gas-phase reaction Nb(CH3)3Cl2 → Nb(CH3)3Cl + Cl
functional: a collision-limit estimate on ωB97M-V//PBE0-D3(BJ) with Lindemann falloff
remark: not checked against measurements
upper bound on the rate constant as log10(k/s⁻¹), 300 °C, 100 Pa N2: -15.2

the gas-phase reaction Rh(Me-amd)(CO)2 → Rh(CO)2 + Me-amd, Me-amd: N,N'-dimethylacetamidinate
functional: a collision-limit estimate on CCSD(T)//PBE0-D3(BJ) with Lindemann falloff
remark: not checked against measurements; the program warned about an electronic state
upper bound on the rate constant as log10(k/s⁻¹), 300 °C, 100 Pa N2: -15.5

gas-phase reaction cyclo[C(CO)CHCHCHCH] → cyclo[CCHCHCHCH] + CO
functional: a collision-limit estimate on CCSD(T)//PBE0-D3(BJ) with Lindemann falloff
remark: not checked against measurements; the products need a change of spin
upper bound on the rate constant as log10(k/s⁻¹), 300 °C, 100 Pa N2: -7.9